Computed values

| Crystal | System | Functional | Shortest Al(adsorbate)-Ni(surface) bond length [Å] |
|---|---|---|---|
| AlMe3 adsorbed on bare NiAl(110) | coverage 1.08 per nm², intact | rev-vdW-DF2 | 2.67 |